* ZrNiBi [F-43m], platinum dopant on a nickel site, 1 in 8: AM05 D(E) averaged from about 0.4 eV below to about 0.4 eV above E_F 0.709 states/eV per atom
* Zn7S4Se3 [R3]: r2SCAN+D3(BJ) computed widest gap in the density of states around E_F 2.379 eV, computed highest occupied to lowest unoccupied eigenvalue gap 2.379 eV
* K2CuNbSe4 [Fddd], (010) face, 13.4 Å film: PBEsol ionization potential (IP) 4.60 eV
* Sr2CdO3 [P-3m1], (10-10) surface, 6.1 Å film: HSE06 average distance from each atom to its closest neighbor 2.285 Å, slab thickness between the outermost nuclei 4.765 Å, shortest nearest-neighbor distance 2.133 Å
* MoRu4Al3 [P4/mmm], neutral molybdenum-site vacancy, 32-atom cell: optB88-vdW D(E) averaged from about 0.4 eV below to about 0.4 eV above E_F 0.652 states/eV per atom
* Ga10Al6PSe13S2 [P3m1], middle pair: LDA (remark: doubtful: it includes the strain energy of another functional's geometry) pair interaction energy (negative = attractive) -0.498 eV
* PbZrF6, (110) film, about 9 Å thick, with Br for the outermost F: WC computed direct gap E_g,dir 3.535 eV
* MgZrTiO5 [C2/m], (001) face, 10.2 Å film: LAK (remark: doubtful: it includes the strain energy of another functional's geometry) surface energy σ 1.61 J m-2
* Ti3Nb2Ru5 [P4/mmm]: HSE06 computed VBM–CBM gap 0.00 eV
* MnCo3Al4 [P4/mmm]: PBEsol unit cell dimension a 2.819 Å, lattice constant c 11.63 Å, volumetric mass density 6.103 g/cm³, average distance from each atom to its closest neighbor 2.455 Å, average distance between Co and its 8 nearest neighbours 2.443 Å
* Sr3Sn2O7 [Cmcm], Sc substituting for Sr (5-fold site), 1 in 6: r2SCAN unit cell dimension a 20.65 Å, b-axis length 5.747 Å, lattice constant c 5.770 Å, doped-site bond distance d_avg, averaged over the 5 nearest neighbours 2.204 Å, relative change in volume per atom 0.485 %
* Sr2ZnO3 [Pnma]: BLYP+D3(BJ) computed widest gap in the density of states around E_F 2.871 eV, computed highest occupied to lowest unoccupied eigenvalue gap 2.871 eV
* MgCd4S2Se3 [Cm]: M06-2X computed widest gap in the density of states around E_F 4.206 eV, computed highest occupied to lowest unoccupied eigenvalue gap 4.206 eV
* Sr4Se3 [C2/m]: r2SCAN D(E) averaged from about 0.4 eV below to about 0.4 eV above E_F 0.229 states/eV per atom
* Pd8Cu [I4/mmm], (110) surface, 17.3 Å film: HISS computed VBM–CBM gap 0.00 eV
* Hf4InGaN2 [P-6m2], oxygen dopant on a nitrogen site, 1 in 8: MGGAC D(E) averaged from about 0.4 eV below to about 0.4 eV above E_F 0.326 states/eV per atom
* Pd4Au2Ag [P1], neutral interstitial hydrogen atom, 28-atom cell: r2SCAN D(E) averaged from about 0.4 eV below to about 0.4 eV above E_F 0.850 states/eV per atom
* Fe3Pt2Ni3 [P4mm], gallium dopant on an iron site (next to 6 Fe, 2 Ni and 4 Pt), 1 in 12: PBEsol substitution energy E_sub -0.76 eV
* Ba3SrZn8Al2Sn6 [Fmm2]: HSE06 ΔE_mix vs. P-4m2 Ba2Zn4AlSn3 and P-4m2 Sr2Zn4AlSn3 1.898 meV per atom
* SnNi2S3 [P-3m1]: r2SCAN (remark: doubtful) formation energy from the elements -0.45 eV atom⁻¹
* MoNi2Si3 [Pmc21]: HSE06 (remark: doubtful: it includes the strain energy of another functional's geometry) formation energy from the elements -0.52 eV atom⁻¹
* GaAlP2 [C2/m], (100) surface, 6.4 Å film: HSE12s ionization potential (IP) 6.08 eV
* NaY2AgSe4 [P2/m], neutral Se vacancy (next to 1 Ag, 2 Na and 3 Y), 32-atom cell, from the pure elements: PBEsol formation enthalpy 3.03 eV
* GdV4Mn3O12 [Im-3], cobalt dopant on a manganese site, 1 in 6: PBEsol unit cell dimension a 7.340 Å, doped-site bond distance d_avg, averaged over the 4 nearest neighbours 1.929 Å, relative change in volume per atom -0.863 %